First-principles data

[rev-vdW-DF2] Rh(cyclo[C(CHCH3)CHCHCHCH]) adsorbed on Rh(111) precovered with 3.0 I per nm², surface cell area 1.01 nm²: minimum Rh-Rh bond length between adsorbate and surface = 2.46 Å, minimum bond length from adsorbed-species carbon to surface rhodium = 2.11 Å, maximum Rh-C bond length within the adsorbate = 2.24 Å, maximum C–C bond distance in the adsorbate = 1.51 Å